Within r2SCAN+rVV10, the reaction Hf(NMe2)4 → Hf(NMe2)3* + NMe2* (Hf(NMe2)4 = tetrakis(dimethylamido)hafnium) at a full inhibitor layer of butanethiol (bound by BuSH → C4H9S* + H*; 3.6 per nm²), less one molecule per cell, on clean CoSi2(111) terminated by a Si-Co-Si trilayer (supercell area of 1.10 nm²) (remark: an unconfirmed saddle) is found to have a reacting Hf-N distance at the transition state of 3.29 Å, a reacting Hf-Si distance at the transition state of 4.26 Å and a reacting N-Si distance at the transition state of 1.80 Å.

The reaction [C6H7N]* + HfCl4 → [C6H7N]·HfCl4 at a full inhibitor layer of aniline (bound by aniline → aniline*; 3.3 per nm²) on amorphous HfO2 surface with 6.7 F atoms per nm² (supercell area of 1.19 nm²) was studied in r2SCAN+rVV10 (remark: an unconfirmed saddle; one patch of a glass that a learned potential made; the slab has a lower form), where its shorter forming-or-breaking Hf-N distance at the TS equals 3.49 Å and its reacting Hf-N distance at the transition state (longer of two) equals 3.64 Å.

The reaction HfCp(NMe2)3 → Hf(C5H5)(NMe2)2* + NMe2* (HfCp(NMe2)3 = (cyclopentadienyl)tris(dimethylamido)hafnium) at a full inhibitor layer of (dimethylamino)dimethyl(octyl)silane (bound by SiMe2(nOct)(NMe2) → SiC12H28N* + ½ H2; 1.3 per nm²) on bare Cu(111) slab (supercell area of 1.48 nm²) was studied in r2SCAN+rVV10 (remark: an unconfirmed saddle), where its reacting Hf-N distance at the transition state equals 2.77 Å and its reacting N-Cu distance at the transition state equals 2.82 Å.